First-principles data

compound	symmetry	method	hole eff. mass (directional harmonic avg.) [m₀]
KYSSe	R3m	LMBJ	0.725